At the LAK level, a neutral Mg vacancy in ilmenite-type MgGeO3 [R-3] (40-atom cell) shows a total magnetization of the cell of 2 Bohr magnetons and a largest atomic spin magnetic moment of 0.307 Bohr magnetons. At the r²SCAN level, Hᵢ⁰ in monoclinic TaNbO₅ [Pm] (28-site supercell) shows a total magnetization of the cell of 1 Bohr magnetons and a largest atomic spin magnetic moment of 0.377 Bohr magnetons.